Simulation summary

Within PW91, ScTaSn2 [Pmn21] (remark: doubtful: it includes the strain energy of another functional's geometry) is found to have a formation energy of -0.06 eV/atom.